Simulation summary

Compound  Space group  Theory  Remark  Result
Mg2SnSiP4  I-4  PBEsol  doubtful  mean electron effective mass 0.60 electron masses
HfS2  P63/mmc  PBE+D3(BJ)  -  energy relative to the octahedral (1T) structure 216.3 meV/atom